Simulation summary

At the DFT (r2SCAN) level, LaFeSi (P4/nmm) shows an incompressibility of 63 GPa.